First-principles data

At the r2SCAN with HSE06 band edges level, Bi vacancy in Sr2BiV3O11 in P-1 (in the growth that favours it most) shows a formation energy with the Fermi level at midgap of 2.55 eV. At the HSE06 level, the point defect Ruᵢ in monoclinic ZrO₂ (remark: further charges may be stable) shows a ZPL position for hole capture by a center of charge +1 of 2.88 eV, a Franck–Condon shift for hole capture at charge +1 of 1.57 eV, a mean energy of the phonons coupled to hole capture by a centre of charge +1 of 42 meV, a classical hole capture barrier (q = +1) of 0.27 eV, a luminescence band maximum for radiative capture of a hole by the defect with charge +1 of 1.31 eV and an emission FWHM at room temperature for hole capture in charge state +1 of 0.74 eV. According to r2SCAN, the VOs(111) surface in Pm3̄m (Os-terminated, with V beneath) has a vacuum work function of 4.8 eV. At the r2SCAN level, the Y₅Zn₄Al(100) surface in P4/mmm (terminated by 5 Y, with Zn₄Al beneath and, on the other side, Zn₄Al-terminated, with 5 Y beneath) shows an average surface energy of the two slab faces of 1.41 J/m^2 and a mean surface stress (f_xx + f_yy)/2 (tension positive) of 0.9 N/m. At the HSE06 level, HfTiS4 in P2/m shows a theoretical electronic band gap of a single layer of 1.27 eV. According to HSE06, the (001) surface of LaY(AsO4)2 in I-4 (ending in 2 O over YAs, from the bulk band edges) has an IP of 8.7 eV. According to HSE06, the point defect F_O in WO₂Cl₂ in Pmc2₁ (site 2a: 0 0.49 0.48) (remark: further charges may be stable) has a transition level ε(+/0) measured from the VBM of 2.54 eV and a transition level ε(+/0) measured down from the CBM of 0.65 eV. According to r2SCAN, the (110) facet of nantokite (CuCl) (terminated by a half-occupied layer of CuCl, with CuCl beneath, from the bulk band edges) has an IP of 5.2 eV.